orthorhombic MgSb$_{2}$O$_{5}$ (space group Cmcm)
functional: MACE-MPA-0 (machine-learned potential)
E$_{form}$: -1.73 eV atom⁻¹

hexagonal AlTaSe$_{4}$ (space group P$\bar{6}$m2)
functional: TPSS
remark: doubtful: it includes the strain energy of another functional's geometry
E$_{form}$: -0.59 eV atom⁻¹

monoclinic Pb$_{3}$ZrTi$_{2}$O$_{9}$ (space group Cm)
functional: PBE+rVV10L
remark: doubtful: it includes the strain energy of another functional's geometry
E$_{form}$: -2.43 eV atom⁻¹

cubic AuAl$_{5}$S$_{8}$ (space group F$\bar{4}$3m)
functional: PBE
E$_{form}$: -0.93 eV atom⁻¹